Computed values

HSE06 gives Cl on O's site in amorphous In-Ga-Zn oxide (In:Ga:Zn = 2:3:1) (remark: a learned potential made the glass; not checked against measurements; the sites that gave a value needn't be typical) a std. dev. of ΔEr among sites (O vacancy filling, reactant ½Cl₂, charge state +2 to +1, Fermi level at the CB minimum) of 0.50 eV.
HSE06 predicts that a single F-for-O substitution in an amorphous oxide with cation composition In:Ga:Zn = 1:3:2 (remark: a learned potential made the glass; not checked against measurements; the sites that gave a value needn't be typical) has a std. dev. of ΔEr among sites (O vacancy filling, reactant ½F₂, charge state 0 to +1, Fermi level at the CB minimum) of 0.35 eV.
HSE06 predicts that Cl on O's site in amorphous In-Ga-Zn oxide (In:Ga:Zn = 2:1:2) (remark: a learned potential made the glass; not checked against measurements) has a std. dev. of ΔEr among sites (O vacancy filling, reactant ½Cl₂, charge state +2 to +1, Fermi level at the CB minimum) of 0.51 eV.
HSE06 predicts that Cl on O's site in amorphous In-Ga oxide (In:Ga = 1:1) (remark: a learned potential made the glass; not checked against measurements) has a std. dev. of ΔEr among sites (O vacancy filling, reactant ½Cl₂, charge state +2 to +1, Fermi level at the CB minimum) of 0.63 eV.